Relaxed structures from a DFT study of AlMe2(OiPr) adsorbed on hydroxylated wurtzite ZnO(0001), with 5.6 bridging OH per nm²

They can include metastable forms and reference structures, such as a clean host or a free molecule. Learned potentials proposed many of the starting structures, and made any amorphous part.

A slab (AlC5H25O55Zn48), relaxed in r2SCAN+rVV10 with the first 54 atoms held:
134
Lattice="11.174 0 0 -5.587 9.677 0 0 0 36" pbc="T T F"
H 0.863 1.576 5
H 6.45 1.576 5
H 0.863 4.802 5
H 6.45 4.801 5
H 0.863 8.027 5
H 6.45 8.027 5
O 0.86 1.577 5.964
O 6.447 1.577 5.964
O 3.672 3.197 5.997
O 9.259 3.197 5.997
O 0.86 4.803 5.964
O 6.447 4.803 5.964
O -1.915 6.423 5.997
O 3.672 6.423 5.997
O 0.86 8.028 5.964
O 6.447 8.029 5.964
O -1.915 9.648 5.997
O 3.672 9.649 5.997
Zn 4.475 1.585 6.592
Zn 10.062 1.585 6.592
Zn 1.898 3.19 6.626
Zn 7.486 3.19 6.626
Zn -1.112 4.81 6.592
Zn 4.475 4.81 6.592
Zn -3.688 6.416 6.626
Zn 1.899 6.416 6.626
Zn -1.112 8.036 6.592
Zn 4.475 8.036 6.592
Zn -3.688 9.642 6.626
Zn 1.898 9.642 6.626
O 4.606 1.587 8.586
O 10.193 1.587 8.586
O 1.752 3.179 8.559
O 7.339 3.179 8.559
O -0.981 4.812 8.586
O 4.606 4.812 8.586
O 1.752 6.405 8.559
O 7.339 6.405 8.559
O -0.981 8.038 8.586
O 4.606 8.038 8.586
O -3.836 9.63 8.559
O 1.752 9.63 8.559
Zn 3.638 3.2 9.166
Zn 9.225 3.2 9.166
Zn -1.949 6.425 9.166
Zn 3.638 6.425 9.166
Zn -1.949 9.651 9.166
Zn 3.638 9.651 9.166
Zn 0.864 1.565 9.272
Zn 6.451 1.565 9.272
Zn 0.864 4.791 9.272
Zn 6.451 4.79 9.272
Zn 0.864 8.016 9.272
Zn 6.451 8.016 9.272
O 3.592 3.183 11.104
O 9.173 3.159 11.146
O -1.985 6.401 11.113
O 3.605 6.443 11.144
O -2.009 9.631 11.11
O 0.853 1.613 11.233
O 6.487 1.568 11.227
O 0.887 4.841 11.22
O 6.479 4.776 11.217
O 0.888 8.032 11.232
O 3.594 9.612 11.154
O 6.451 8.036 11.253
Zn 4.566 1.568 11.648
Zn 10.12 1.545 11.748
Zn -1.026 4.782 11.678
Zn 4.555 4.804 11.651
Zn -1.026 8.024 11.671
Zn 4.548 8.03 11.82
Zn 1.779 0.003 11.892
Zn 1.795 3.233 11.898
Zn 7.381 6.397 11.876
Zn 7.367 3.174 11.975
Zn 1.802 6.434 11.975
Zn 1.785 9.636 11.982
O 4.502 1.527 13.553
O -1.061 4.744 13.601
O 4.547 4.745 13.559
O -1.109 8.002 13.589
O 10.107 1.471 13.704
O 4.594 8.009 13.801
O 1.761 0.094 13.902
O 1.827 3.299 13.882
O 7.401 6.368 13.869
O 7.356 3.183 14.001
O 1.837 6.448 13.974
O 1.763 9.64 13.977
Zn 9.286 3.145 14.35
Zn 3.719 3.15 14.309
Zn -1.872 6.368 14.304
Zn -1.911 9.624 14.322
Zn 0.735 1.755 14.423
Zn 3.754 6.327 14.413
Zn 6.488 8.054 14.351
Zn 6.284 4.815 14.479
Zn 3.659 9.584 14.506
Zn 6.186 1.564 14.572
Zn 0.683 4.854 14.563
Zn 0.633 8.026 14.555
O -0.271 3.196 15.648
O -0.314 6.396 15.668
O -0.408 9.578 15.693
O 5.077 2.966 15.79
O 5.114 5.863 15.892
H 2.111 1.544 16.166
H 7.672 1.47 16.168
O 6.556 7.985 16.32
H 4.852 5.093 16.414
H 6.047 7.14 16.429
O 9.881 0.059 16.504
H 1.907 8.506 16.469
H 4.779 2.508 16.581
H -0.281 2.99 16.587
H -0.443 6.366 16.619
H -0.57 9.485 16.636
C 1.716 1.144 17.111
C 8.044 1.474 17.198
H 8.679 2.354 17.313
Al -5.233 9.363 17.254
C 8.818 0.201 17.466
C 2.376 8.625 17.452
H 2.59 0.676 17.588
H 2.993 7.747 17.647
H 1.474 2.018 17.727
H 7.184 1.575 17.863
H 1.58 8.673 18.199
H 9.27 0.285 18.46
C 5.741 8.847 19.149
H 4.977 8.082 19.327
H -4.484 8.415 19.486
H 5.525 9.675 19.832

A slab (AlC5H25O55Zn48), relaxed in r2SCAN+rVV10 with the first 54 atoms held:
134
Lattice="11.174 0 0 -5.587 9.677 0 0 0 36" pbc="T T F"
H 0.863 1.576 5
H 6.45 1.576 5
H 0.863 4.802 5
H 6.45 4.801 5
H 0.863 8.027 5
H 6.45 8.027 5
O 0.86 1.577 5.964
O 6.447 1.577 5.964
O 3.672 3.197 5.997
O 9.259 3.197 5.997
O 0.86 4.803 5.964
O 6.447 4.803 5.964
O -1.915 6.423 5.997
O 3.672 6.423 5.997
O 0.86 8.028 5.964
O 6.447 8.029 5.964
O -1.915 9.648 5.997
O 3.672 9.649 5.997
Zn 4.475 1.585 6.592
Zn 10.062 1.585 6.592
Zn 1.898 3.19 6.626
Zn 7.486 3.19 6.626
Zn -1.112 4.81 6.592
Zn 4.475 4.81 6.592
Zn -3.688 6.416 6.626
Zn 1.899 6.416 6.626
Zn -1.112 8.036 6.592
Zn 4.475 8.036 6.592
Zn -3.688 9.642 6.626
Zn 1.898 9.642 6.626
O 4.606 1.587 8.586
O 10.193 1.587 8.586
O 1.752 3.179 8.559
O 7.339 3.179 8.559
O -0.981 4.812 8.586
O 4.606 4.812 8.586
O 1.752 6.405 8.559
O 7.339 6.405 8.559
O -0.981 8.038 8.586
O 4.606 8.038 8.586
O -3.836 9.63 8.559
O 1.752 9.63 8.559
Zn 3.638 3.2 9.166
Zn 9.225 3.2 9.166
Zn -1.949 6.425 9.166
Zn 3.638 6.425 9.166
Zn -1.949 9.651 9.166
Zn 3.638 9.651 9.166
Zn 0.864 1.565 9.272
Zn 6.451 1.565 9.272
Zn 0.864 4.791 9.272
Zn 6.451 4.79 9.272
Zn 0.864 8.016 9.272
Zn 6.451 8.016 9.272
O 9.199 3.147 11.136
O 3.582 3.221 11.131
O -2.025 6.42 11.117
O 3.569 6.461 11.121
O -1.987 9.675 11.132
O 0.899 1.599 11.248
O 6.446 1.567 11.216
O 0.88 4.793 11.216
O 6.478 4.769 11.23
O 0.848 7.993 11.2
O 3.646 9.653 11.157
O 6.472 8.012 11.253
Zn 4.541 1.621 11.722
Zn -1.035 4.805 11.653
Zn 4.545 4.845 11.667
Zn -1.054 8.029 11.681
Zn 10.187 1.586 11.796
Zn 4.564 8.01 11.771
Zn 1.778 9.604 11.812
Zn 7.393 3.152 11.916
Zn 7.364 6.379 11.95
Zn -3.795 9.648 11.915
Zn 1.793 3.223 11.985
Zn 1.764 6.403 11.953
O -1.131 4.82 13.55
O 4.545 4.968 13.57
O -1.131 8.052 13.602
O 4.534 1.699 13.668
O 4.583 8.025 13.736
O 10.246 1.547 13.787
O 1.79 9.553 13.767
O 7.405 3.057 13.927
O 1.699 6.415 13.918
O -3.753 9.664 13.927
O 1.821 3.281 13.999
O 7.334 6.317 13.987
Zn 3.655 9.635 14.173
Zn 3.765 0.028 14.298
Zn -1.906 6.415 14.342
Zn 6.35 1.455 14.428
Zn 9.303 3.213 14.4
Zn 3.76 3.36 14.39
Zn 6.299 4.66 14.439
Zn 3.585 6.439 14.444
Zn 0.643 8.009 14.539
Zn 6.434 8.025 14.451
Zn 0.897 1.637 14.56
Zn 0.561 4.851 14.62
O 5.469 0.003 15.6
O -0.389 6.52 15.687
O 5.197 3.642 15.797
O -0.659 3.685 15.86
H 8.74 1.26 16.133
H 3.476 1.446 16.263
O 4.095 6.257 16.305
O 5.928 8.155 16.347
H 2.761 9.2 16.271
H -0.338 2.932 16.372
H 4.855 4.358 16.361
H 5.274 7.395 16.444
H 2.226 3.63 16.534
H 5.415 0.052 16.558
O 0.742 1.323 16.612
H -0.53 6.287 16.609
C 8.973 0.333 16.676
H 3.395 6.428 16.941
H -2.662 9.658 17.134
C 3.073 1.062 17.207
Al 5.292 9.601 17.187
C 1.775 1.763 17.533
C 1.938 3.271 17.527
H 8.524 0.51 17.665
H 1.019 3.778 17.822
H 3.83 1.268 17.968
H 2.733 3.551 18.221
H 1.45 1.459 18.532
C 5.42 9.348 19.132
H 4.741 8.539 19.43
H -4.76 9.049 19.479
H 10.709 0.548 19.717

A slab (AlC5H25O55Zn48), relaxed in r2SCAN+rVV10 with the first 54 atoms held:
134
Lattice="11.174 0 0 -5.587 9.677 0 0 0 36" pbc="T T F"
H 0.863 1.576 5
H 6.45 1.576 5
H 0.863 4.802 5
H 6.45 4.801 5
H 0.863 8.027 5
H 6.45 8.027 5
O 0.86 1.577 5.964
O 6.447 1.577 5.964
O 3.672 3.197 5.997
O 9.259 3.197 5.997
O 0.86 4.803 5.964
O 6.447 4.803 5.964
O -1.915 6.423 5.997
O 3.672 6.423 5.997
O 0.86 8.028 5.964
O 6.447 8.029 5.964
O -1.915 9.648 5.997
O 3.672 9.649 5.997
Zn 4.475 1.585 6.592
Zn 10.062 1.585 6.592
Zn 1.898 3.19 6.626
Zn 7.486 3.19 6.626
Zn -1.112 4.81 6.592
Zn 4.475 4.81 6.592
Zn -3.688 6.416 6.626
Zn 1.899 6.416 6.626
Zn -1.112 8.036 6.592
Zn 4.475 8.036 6.592
Zn -3.688 9.642 6.626
Zn 1.898 9.642 6.626
O 4.606 1.587 8.586
O 10.193 1.587 8.586
O 1.752 3.179 8.559
O 7.339 3.179 8.559
O -0.981 4.812 8.586
O 4.606 4.812 8.586
O 1.752 6.405 8.559
O 7.339 6.405 8.559
O -0.981 8.038 8.586
O 4.606 8.038 8.586
O -3.836 9.63 8.559
O 1.752 9.63 8.559
Zn 3.638 3.2 9.166
Zn 9.225 3.2 9.166
Zn -1.949 6.425 9.166
Zn 3.638 6.425 9.166
Zn -1.949 9.651 9.166
Zn 3.638 9.651 9.166
Zn 0.864 1.565 9.272
Zn 6.451 1.565 9.272
Zn 0.864 4.791 9.272
Zn 6.451 4.79 9.272
Zn 0.864 8.016 9.272
Zn 6.451 8.016 9.272
O 3.633 0.004 11.136
O 3.585 3.161 11.13
O 9.148 3.179 11.135
O -2.001 6.422 11.12
O 3.589 6.397 11.13
O 3.584 9.618 11.131
O 0.852 1.574 11.207
O 6.468 1.576 11.247
O 0.863 4.825 11.212
O 6.484 4.806 11.242
O 0.902 8.024 11.224
O 6.477 8.05 11.235
Zn 10.121 1.566 11.69
Zn -1.046 4.795 11.679
Zn 4.555 4.777 11.669
Zn -1.015 8.035 11.659
Zn 4.552 8.01 11.684
Zn 4.58 1.602 11.81
Zn 1.819 0.005 11.896
Zn 1.752 3.197 11.885
Zn 7.38 6.434 11.921
Zn 7.354 3.178 11.993
Zn 1.781 6.41 11.96
Zn 1.78 9.638 11.968
O 10.079 1.522 13.619
O 4.558 4.712 13.591
O -1.113 4.772 13.599
O 4.575 7.939 13.628
O -1.043 8 13.573
O 4.59 1.644 13.772
O 1.678 3.196 13.838
O 1.877 0.061 13.885
O 7.333 3.21 14.029
O 1.815 6.382 13.958
O 7.384 6.504 13.965
O 1.827 9.608 13.962
Zn 3.553 3.194 14.321
Zn 9.284 3.153 14.317
Zn 3.728 6.33 14.32
Zn -1.858 6.41 14.315
Zn -1.807 9.623 14.338
Zn 3.731 9.556 14.315
Zn 6.319 4.878 14.429
Zn 6.373 8.166 14.382
Zn 0.67 1.593 14.544
Zn 0.645 4.765 14.577
Zn 0.696 7.954 14.571
Zn 6.332 1.482 14.729
O 5.376 9.513 15.646
O -0.303 3.12 15.679
O -0.32 6.308 15.681
O -0.267 9.403 15.667
O 5.093 5.885 15.813
H 8.643 1.491 16.209
O 3.648 3.689 16.245
H 4.138 4.548 16.24
H 8.154 3.991 16.399
H 2.731 0.718 16.469
H 5.353 6.465 16.535
H -0.395 3.122 16.636
H -0.426 6.315 16.636
H -0.417 9.502 16.61
H 5.372 9.533 16.608
O 6.055 2.263 16.68
C 8.225 1.338 17.211
H 7.775 0.344 17.251
C 3.145 1.008 17.446
Al 4.392 2.558 17.413
C 7.776 3.813 17.412
C 7.198 2.41 17.527
H 7.008 4.558 17.625
H 3.492 0.085 17.924
H 9.061 1.376 17.914
H 2.283 1.342 18.04
H 8.604 3.957 18.113
H 6.871 2.271 18.566
C 4.601 3.407 19.184
H 5.264 4.279 19.205
H 3.619 3.761 19.52
H 4.957 2.725 19.963

A slab (AlC5H25O55Zn48), relaxed in r2SCAN+rVV10 with the first 54 atoms held:
134
Lattice="11.174 0 0 -5.587 9.677 0 0 0 36" pbc="T T F"
H 0.863 1.576 5
H 6.45 1.576 5
H 0.863 4.802 5
H 6.45 4.801 5
H 0.863 8.027 5
H 6.45 8.027 5
O 0.86 1.577 5.964
O 6.447 1.577 5.964
O 3.672 3.197 5.997
O 9.259 3.197 5.997
O 0.86 4.803 5.964
O 6.447 4.803 5.964
O -1.915 6.423 5.997
O 3.672 6.423 5.997
O 0.86 8.028 5.964
O 6.447 8.029 5.964
O -1.915 9.648 5.997
O 3.672 9.649 5.997
Zn 4.475 1.585 6.592
Zn 10.062 1.585 6.592
Zn 1.898 3.19 6.626
Zn 7.486 3.19 6.626
Zn -1.112 4.81 6.592
Zn 4.475 4.81 6.592
Zn -3.688 6.416 6.626
Zn 1.899 6.416 6.626
Zn -1.112 8.036 6.592
Zn 4.475 8.036 6.592
Zn -3.688 9.642 6.626
Zn 1.898 9.642 6.626
O 4.606 1.587 8.586
O 10.193 1.587 8.586
O 1.752 3.179 8.559
O 7.339 3.179 8.559
O -0.981 4.812 8.586
O 4.606 4.812 8.586
O 1.752 6.405 8.559
O 7.339 6.405 8.559
O -0.981 8.038 8.586
O 4.606 8.038 8.586
O -3.836 9.63 8.559
O 1.752 9.63 8.559
Zn 3.638 3.2 9.166
Zn 9.225 3.2 9.166
Zn -1.949 6.425 9.166
Zn 3.638 6.425 9.166
Zn -1.949 9.651 9.166
Zn 3.638 9.651 9.166
Zn 0.864 1.565 9.272
Zn 6.451 1.565 9.272
Zn 0.864 4.791 9.272
Zn 6.451 4.79 9.272
Zn 0.864 8.016 9.272
Zn 6.451 8.016 9.272
O 9.198 3.204 11.095
O 3.645 6.379 11.137
O -1.958 6.459 11.142
O 3.586 9.659 11.138
O 6.441 1.531 11.236
O 0.835 1.563 11.22
O 3.62 3.19 11.156
O 0.872 4.788 11.208
O 6.483 4.841 11.204
O 6.467 8.049 11.213
O -2.004 9.665 11.159
O 0.878 7.989 11.256
Zn -1.038 4.805 11.704
Zn 4.561 8.038 11.673
Zn 4.547 1.577 11.787
Zn 10.114 1.61 11.773
Zn 7.383 3.196 11.822
Zn 4.609 4.778 11.781
Zn -1.036 8.074 11.765
Zn 1.768 3.165 11.884
Zn 1.831 6.356 11.887
Zn 7.39 6.449 11.908
Zn 1.79 9.608 11.924
Zn -3.83 9.657 11.954
O -1.067 4.82 13.622
O 4.508 8.047 13.596
O 9.978 1.674 13.694
O 7.339 3.183 13.731
O 4.707 4.714 13.741
O -1.021 8.166 13.747
O 4.556 1.576 13.774
O 1.759 3.147 13.839
O 1.705 0.014 13.94
O 1.927 6.275 13.88
O -3.722 6.554 13.879
O 1.761 9.524 13.988
Zn 6.45 1.578 14.326
Zn 3.64 3.197 14.316
Zn 3.838 6.372 14.312
Zn -1.829 6.451 14.292
Zn 3.704 9.658 14.339
Zn 3.578 0.029 14.45
Zn 0.815 7.822 14.361
Zn 9.178 3.322 14.543
Zn 0.691 4.723 14.524
Zn 0.593 1.615 14.58
Zn 6.553 4.892 14.566
Zn 6.251 8.068 14.553
O -0.144 6.404 15.625
O -0.173 3.205 15.732
O 5.371 6.491 15.691
O 5.21 9.666 15.73
H 2.918 4.384 15.808
O 7.886 4.226 15.983
O 6.196 2.125 16.247
H -2.57 7.645 16.274
H 6.822 2.883 16.363
O 3.837 0.561 16.457
C 3.36 3.717 16.56
H -0.169 6.376 16.584
H 5.242 6.595 16.637
H 10.612 0.053 16.671
H -0.232 3.22 16.69
H 8.195 4.796 16.693
H -3.889 8.717 16.806
Al 4.584 2.132 16.976
H -0.12 8.278 17.035
H 2.49 3.378 17.136
C -2.953 8.242 17.111
H 3.924 4.415 17.19
C -1.941 9.289 17.526
H -3.163 7.555 17.934
C -0.601 8.694 17.921
H 0.06 9.456 18.334
H 3.234 0.157 18.385
H -0.723 7.905 18.669
C 4.67 2.346 18.937
H 5.198 3.282 19.158
H 3.683 2.443 19.401
H 5.202 1.564 19.484

A slab (AlC5H25O55Zn48), relaxed in r2SCAN+rVV10 with the first 54 atoms held:
134
Lattice="11.174 0 0 -5.587 9.677 0 0 0 36" pbc="T T F"
H 0.863 1.576 5
H 6.45 1.576 5
H 0.863 4.802 5
H 6.45 4.801 5
H 0.863 8.027 5
H 6.45 8.027 5
O 0.86 1.577 5.964
O 6.447 1.577 5.964
O 3.672 3.197 5.997
O 9.259 3.197 5.997
O 0.86 4.803 5.964
O 6.447 4.803 5.964
O -1.915 6.423 5.997
O 3.672 6.423 5.997
O 0.86 8.028 5.964
O 6.447 8.029 5.964
O -1.915 9.648 5.997
O 3.672 9.649 5.997
Zn 4.475 1.585 6.592
Zn 10.062 1.585 6.592
Zn 1.898 3.19 6.626
Zn 7.486 3.19 6.626
Zn -1.112 4.81 6.592
Zn 4.475 4.81 6.592
Zn -3.688 6.416 6.626
Zn 1.899 6.416 6.626
Zn -1.112 8.036 6.592
Zn 4.475 8.036 6.592
Zn -3.688 9.642 6.626
Zn 1.898 9.642 6.626
O 4.606 1.587 8.586
O 10.193 1.587 8.586
O 1.752 3.179 8.559
O 7.339 3.179 8.559
O -0.981 4.812 8.586
O 4.606 4.812 8.586
O 1.752 6.405 8.559
O 7.339 6.405 8.559
O -0.981 8.038 8.586
O 4.606 8.038 8.586
O -3.836 9.63 8.559
O 1.752 9.63 8.559
Zn 3.638 3.2 9.166
Zn 9.225 3.2 9.166
Zn -1.949 6.425 9.166
Zn 3.638 6.425 9.166
Zn -1.949 9.651 9.166
Zn 3.638 9.651 9.166
Zn 0.864 1.565 9.272
Zn 6.451 1.565 9.272
Zn 0.864 4.791 9.272
Zn 6.451 4.79 9.272
Zn 0.864 8.016 9.272
Zn 6.451 8.016 9.272
O 3.612 3.212 11.11
O -1.965 6.391 11.127
O 3.58 6.475 11.146
O -2.007 9.628 11.113
O 9.195 0.025 11.16
O 0.876 1.548 11.225
O 6.459 1.539 11.212
O 9.193 3.189 11.157
O 0.881 4.821 11.232
O 6.455 4.785 11.209
O 0.902 8.03 11.228
O 6.441 7.976 11.241
Zn 4.548 1.573 11.66
Zn 4.544 4.846 11.67
Zn -1.014 8.026 11.668
Zn 10.168 1.607 11.822
Zn -1.017 4.791 11.77
Zn 4.533 8.085 11.754
Zn 1.79 3.179 11.858
Zn 7.347 3.16 11.887
Zn 7.404 6.365 11.895
Zn -3.811 9.601 11.897
Zn 1.776 6.425 11.976
Zn 1.793 9.635 11.975
O 4.466 1.575 13.573
O 4.491 4.914 13.595
O -1.048 8.026 13.582
O -0.998 4.773 13.723
O 4.521 8.197 13.723
O -0.909 1.702 13.788
O 1.836 3.172 13.813
O 7.261 3.147 13.856
O 7.451 6.28 13.892
O -3.812 9.481 13.888
O 1.78 6.429 14.008
O 1.791 9.647 13.968
Zn 3.707 3.238 14.26
Zn 9.141 3.246 14.337
Zn 3.703 6.523 14.344
Zn 6.356 7.855 14.345
Zn -1.892 9.623 14.287
Zn -1.824 6.419 14.381
Zn 9.262 0.142 14.468
Zn 6.201 1.555 14.536
Zn 0.828 4.724 14.498
Zn 6.23 4.766 14.51
Zn 0.928 1.535 14.578
Zn 0.648 8.038 14.609
O 5.172 3.238 15.641
O 5.241 0.019 15.684
O 5.357 6.533 15.666
O -0.47 6.638 15.86
H 2.765 1.541 16.151
O 9.966 0.643 16.33
O 9.055 3.098 16.342
O 0.362 3.846 16.285
C 1.733 1.296 16.448
H 7.237 3.997 16.454
H 5.087 0.138 16.625
H 4.99 3.264 16.584
H -0.143 4.622 16.58
H 5.322 6.548 16.626
H -0.738 7.129 16.642
H 1.727 0.233 16.717
H 4.88 9.596 16.717
Al -0.552 2.325 16.888
C 7.982 3.574 17.141
H 7.002 1.652 17.183
H 1.62 1.859 17.378
H -2.291 5.501 17.474
C 7.315 2.428 17.886
C 8.443 4.693 18.064
H 6.438 2.781 18.437
H 8.005 1.975 18.599
H 7.599 5.097 18.628
C -0.313 2.166 18.843
H -1.985 4.335 18.776
H 0.127 1.199 19.112
H 0.375 2.93 19.223
H -1.23 2.253 19.429

A slab (H12O54Zn48), relaxed in r2SCAN+rVV10 with the first 54 atoms held:
114
Lattice="11.174 0 0 -5.587 9.677 0 0 0 29" pbc="T T F"
H 0.863 1.576 5
H 6.45 1.576 5
H 0.863 4.802 5
H 6.45 4.801 5
H 0.863 8.027 5
H 6.45 8.027 5
O 0.86 1.577 5.964
O 6.447 1.577 5.964
O 3.672 3.197 5.997
O 9.259 3.197 5.997
O 0.86 4.803 5.964
O 6.447 4.803 5.964
O -1.915 6.423 5.997
O 3.672 6.423 5.997
O 0.86 8.028 5.964
O 6.447 8.029 5.964
O -1.915 9.648 5.997
O 3.672 9.649 5.997
Zn 4.475 1.585 6.592
Zn 10.062 1.585 6.592
Zn 1.898 3.19 6.626
Zn 7.486 3.19 6.626
Zn -1.112 4.81 6.592
Zn 4.475 4.81 6.592
Zn -3.688 6.416 6.626
Zn 1.899 6.416 6.626
Zn -1.112 8.036 6.592
Zn 4.475 8.036 6.592
Zn -3.688 9.642 6.626
Zn 1.898 9.642 6.626
O 4.606 1.587 8.586
O 10.193 1.587 8.586
O 1.752 3.179 8.559
O 7.339 3.179 8.559
O -0.981 4.812 8.586
O 4.606 4.812 8.586
O 1.752 6.405 8.559
O 7.339 6.405 8.559
O -0.981 8.038 8.586
O 4.606 8.038 8.586
O -3.836 9.63 8.559
O 1.752 9.63 8.559
Zn 3.638 3.2 9.166
Zn 9.225 3.2 9.166
Zn -1.949 6.425 9.166
Zn 3.638 6.425 9.166
Zn -1.949 9.651 9.166
Zn 3.638 9.651 9.166
Zn 0.864 1.565 9.272
Zn 6.451 1.565 9.272
Zn 0.864 4.791 9.272
Zn 6.451 4.79 9.272
Zn 0.864 8.016 9.272
Zn 6.451 8.016 9.272
O 3.618 3.197 11.136
O 9.188 3.218 11.114
O -1.971 6.419 11.118
O 3.638 6.375 11.134
O 0.837 1.621 11.224
O 6.482 1.559 11.228
O 0.897 4.779 11.214
O 6.486 4.826 11.213
O 6.424 8.041 11.199
O -2.015 9.604 11.159
O 3.572 9.671 11.153
O 0.892 8.013 11.26
Zn 4.565 1.573 11.64
Zn -1.014 4.806 11.73
Zn -1.018 7.985 11.749
Zn 4.523 8.036 11.693
Zn 10.107 1.623 11.772
Zn 4.607 4.778 11.784
Zn 7.389 3.209 11.904
Zn 1.826 6.366 11.896
Zn 7.388 6.454 11.899
Zn -3.897 9.663 11.857
Zn 1.811 3.189 11.963
Zn 1.775 9.636 11.979
O 4.553 1.448 13.575
O -0.962 4.855 13.637
O 4.445 8.051 13.618
O 10.012 1.686 13.705
O 4.71 4.707 13.734
O -1.036 8.009 13.734
O -3.762 6.632 13.83
O 1.656 0.038 13.864
O 1.906 3.159 13.939
O 7.362 3.204 13.854
O 1.92 6.308 13.88
Zn -2.056 9.582 13.934
O 1.712 9.605 14.072
Zn 9.273 0.01 14.347
Zn 3.821 6.34 14.317
Zn 6.318 1.663 14.427
Zn 3.808 3.095 14.395
Zn 0.805 7.854 14.426
Zn -1.919 3.364 14.515
Zn -1.887 6.344 14.534
Zn 6.214 8.082 14.534
Zn 0.636 1.648 14.579
Zn 0.777 4.759 14.556
Zn 6.555 4.963 14.56
O -0.115 3.224 15.738
O 8.309 4.88 15.742
O 5.349 6.438 15.704
O -0.043 6.527 15.739
O 5.264 9.647 15.706
O 5.103 2.493 15.847
H 5.45 3.12 16.487
H -0.136 3.236 16.697
H -2.797 4.921 16.699
H 5.236 6.523 16.654
H -0.031 6.594 16.697
H 5.153 9.62 16.659
